formula	case	functional	remark	result
methylated amorphous SiO2 (a model of SiOCH), with 2.8 Si-CH3 and 1.4 OH per nm², carrying the product of O-H* + Ru(EtCp)(NC4H4) → O-Ru(EtCp)* + pyrrole	reaction Ru(EtCp)* + H2 → RuH* + EtCpH, in-plane cell area 1.45 nm², pressure of the gas 10 Pa	transition-state theory on ωB97M-V//r²SCAN+rVV10	not checked against measurements; from a constrained structure, not a true saddle; one patch of a glass that a learned potential made; the adsorbed and transition states count from slightly different forms of the surface; the reference surface relaxed to a lower form; the slab may have a lower form; with estimated vibrations	log10 of the net rate per site in s⁻¹, ignoring competing reactions (150 °C) -27.3; log10 of the net rate per site in s⁻¹, ignoring competing reactions (250 °C) -20.5; log10 of the net rate per site in s⁻¹, ignoring competing reactions (350 °C) -15.9; log10 of the net rate per site in s⁻¹, ignoring competing reactions (450 °C) -12.6
silicon (100) surface, 2×1 dimer reconstruction, with one hydrogen atom on each dimer atom	bis(tert-butylimido)bis(dimethylamido)molybdenum adsorbed, in-plane cell area 2.36 nm²	transition-state theory on r²SCAN+rVV10	not checked against measurements	log10 of the rate constant of molecular desorption in s⁻¹ (150 °C) 12.6
bare ruthenium(0001)	reaction CoCp2 → C10H9Co* + H* (by C-H scission; CoCp2 = bis(cyclopentadienyl)cobalt) at a full inhibitor layer of aniline (bound by aniline → C6H6N* + ½ H2; 1.9 per nm²), in-plane cell area 1.57 nm², pressure of the gas 10 Pa	transition-state theory on rev-vdW-DF2//r²SCAN+rVV10	not checked against measurements; assumes that the H is carried off; with estimated vibrations	log10 of the net rate per site in s⁻¹, ignoring competing reactions (150 °C) 4.3; log10 of the net rate per site in s⁻¹, ignoring competing reactions (250 °C) 4.2; log10 of the net rate per site in s⁻¹, ignoring competing reactions (350 °C) 4.2
bare tungsten(110)	reaction [C4H9S]* + MoF6 → F* + [C4H9S]MoF5* at a full inhibitor layer of butanethiol (bound by BuSH → C4H9S* + ½ H2; 6.1 per nm²), in-plane cell area 1.48 nm²	rev-vdW-DF2//r²SCAN+rVV10	not checked against measurements	reaction energy (from the separated reactants to the adsorbed products) -0.02 eV; reaction energy (from the separated reactants to the separated products) 1.73 eV
a-Si2N2O with mixed termination (1.7 NH2 + 3.4 OH + 3.4 NH per nm²)	reaction N-H* + Hf(NMe2)4 → N-Hf(NMe2)3* + HNMe2 (Hf(NMe2)4 = tetrakis(dimethylamido)hafnium) at a full inhibitor layer of (dimethylamino)trimethylsilane (bound by SiMe3(NMe2) + H* → SiC3H9* + C2H7N; 2.5 per nm²), in-plane cell area 1.18 nm²	HSE06-D3(BJ)//r²SCAN+rVV10	not checked against measurements; its edge-sharing tetrahedra may be unusually reactive; one patch of a glass that a learned potential made; the slab has a lower form	transition-state energy (relative to the separated reactants) 1.39 eV; activation barrier (from the adsorbed state) 2.10 eV; shift of the transition-state energy by the inhibitor (inhibited less uninhibited surface, each at its best site) 2.54 eV; reaction energy (from the separated reactants to the adsorbed products) 1.01 eV; reaction energy (from the separated reactants to the separated products) 0.92 eV
Cl-covered Cu(100) (θ = 0.5 ML, fourfold hollow, c(2×2))	reaction HfCl4 → HfCl4 (which only trades Cl with the surface, and is left with no bond to it), in-plane cell area 1.01 nm²	r²SCAN+rVV10	-	Bader charge of the reacting Cu atom at the transition state 0.22 e; Bader charge of the reacting Hf atom at the transition state 2.41 e; Bader charge of the reacting Cl atom at the transition state -0.64 e
(111)-oriented TiN terminated by a full monolayer of NH instead of the next plane of nitrogen	reaction N-H* + Hf(NEtMe)4 → N-Hf(NEtMe)3* + HNEtMe (Hf(NEtMe)4 = tetrakis(ethylmethylamido)hafnium), in-plane cell area 1.47 nm²	optB88-vdW//r²SCAN+rVV10	r2SCAN+rVV10 missed its lab check on barriers; from a constrained structure, not a true saddle	activation barrier (from the adsorbed state) 1.11 eV; transition-state energy (relative to the separated reactants) -0.07 eV
a-Al2O3 with 7.2 F/nm²	reaction HfCl4 → HfCl3* + Cl* at a full inhibitor layer of (dimethylamino)trimethylsilane (bound by SiMe3(NMe2) → SiMe3(NMe2)*; 0.9 per nm²), in-plane cell area 1.11 nm²	rev-vdW-DF2//r²SCAN+rVV10	not checked against measurements; from a constrained structure, not a true saddle; one patch of a glass that a learned potential made; the slab has a lower form	transition-state energy (relative to the separated reactants) -0.50 eV; activation barrier (from the adsorbed state) 0.64 eV; shift of the transition-state energy by the inhibitor (inhibited less uninhibited surface, each at its best site) 0.45 eV
bare molybdenum(110)	reaction [C5H14NSi]* + Mo(MeCp)(CO)2(NO) → MeCp* + [C5H14NSi]Mo(CO)2(NO)* (Mo(MeCp)(CO)2(NO) = dicarbonyl(methylcyclopentadienyl)(nitrosyl)molybdenum) at a full inhibitor layer of (dimethylamino)trimethylsilane (bound by SiMe3(NMe2) → SiC5H14N* + ½ H2; 2.0 per nm²), in-plane cell area 1.54 nm², pressure of the gas 10 Pa	transition-state theory on optB88-vdW//r²SCAN+rVV10	not checked against measurements; from a constrained structure, not a true saddle; with estimated vibrations	log10 of the rate constant of the reaction from the adsorbed state in s⁻¹ (250 °C) -10.6
bare amorphous HfO2	reaction Ru(tmm)(CO)3 → RuC7H6O3* (in which its C bonds to the surface's O; Ru(tmm)(CO)3 = tricarbonyl(trimethylenemethane)ruthenium), 1.19 nm² cell	HSE06-D3(BJ)//r²SCAN+rVV10	not checked against measurements; one patch of a glass that a learned potential made	reaction energy (from the separated reactants to the adsorbed products) -1.50 eV
hydroxylated m-ZrO2(-111), bridging OH coverage 4.5 nm⁻²	reaction Ru(C6H6)(chd) → Ru(C6H6)* + chd (Ru(C6H6)(chd) = (benzene)(1,3-cyclohexadiene)ruthenium), in-plane cell area 1.33 nm², pressure of the gas 10 Pa	transition-state theory on r²SCAN+rVV10	this method missed its lab check on sticking probabilities; a lower path may exist	log10 of the net rate per site in s⁻¹, ignoring competing reactions (150 °C) -15.3; log10 of the net rate per site in s⁻¹, ignoring competing reactions (250 °C) -12.6; log10 of the net rate per site in s⁻¹, ignoring competing reactions (350 °C) -10.8; log10 of the net rate per site in s⁻¹, ignoring competing reactions (450 °C) -9.4
amorphous Si3N4 with 4.3 NH2 and 4.3 NH per 100 Å² of surface	reaction [C2H3O2]* + MoCp2H2 → H* + [C2H3O2]MoH(C5H5)2 (MoCp2H2 = bis(cyclopentadienyl)dihydridomolybdenum) at a full inhibitor layer of acetic acid (bound by AcOH + NH2* → C2H3O2* + NH3; 4.3 per nm²), in-plane cell area 1.16 nm²	r²SCAN+rVV10	not checked against measurements; its edge-sharing tetrahedra may be unusually reactive; one patch of a glass that a learned potential made; the slab has a lower form	transition-state energy (relative to the separated reactants) 2.36 eV; activation barrier (from the adsorbed state) 3.20 eV; reaction energy (from the separated reactants to the adsorbed products) 0.75 eV; reaction energy (from the separated reactants to the separated products) 1.33 eV
wurtzite CoO(0001) with 5.7 bridging OH per nm² (a model of cobalt's native oxide)	bis(ethylcyclopentadienyl)ruthenium adsorbed on a full inhibitor layer of butylphosphonic acid (bound by BuPO3H2 → PC4H10O3* + H*; 2.8 per nm²), less one molecule per cell,, 1.40 nm² cell	HSE06-D3(BJ)//r²SCAN+rVV10	not checked against measurements	molecular adsorption energy (negative if bound) -1.13 eV
bare Ir(111)	HfCl4 adsorbed on a full inhibitor layer of aniline (bound by aniline → aniline*; 1.3 per nm²), less one molecule per cell,, 1.59 nm² cell	r²SCAN+rVV10	a better pose may have been missed	shortest distance from the molecule's Cl to the surface's Ir 2.45 Å; shortest distance from the molecule's Hf to the surface's Ir 2.72 Å; height of the precursor's Hf above the undisturbed layer's top heavy atom 0.2 Å; net Bader charge of the adsorbed molecule -0.13 e
amorphous MoO3 with 4.1 OH per nm² (a model of molybdenum's native oxide), carrying the product of O-H* + Ru(EtCp)(NC4H4) → O-Ru(EtCp)* + pyrrole	reaction Ru(EtCp)* + H2 → RuH(EtCp)* + H* (with that H on an atom that held the fragment), 1.46 nm² cell	optB88-vdW//r²SCAN+rVV10	not checked against measurements; from a constrained structure, not a true saddle; one patch of a glass that a learned potential made; the precursor's own reaction is doubtful	activation barrier (from the adsorbed state) 0.81 eV; transition-state energy (relative to the separated reactants) 0.67 eV
bare tetragonal W2N(001), of the β-Mo2N type	tetrakis(dimethylamido)hafnium adsorbed, 1.46 nm² cell	RPBE//r²SCAN+rVV10	not checked against measurements; its electronic state is in doubt; the slab has a lower form	molecular adsorption energy (negative if bound) -0.58 eV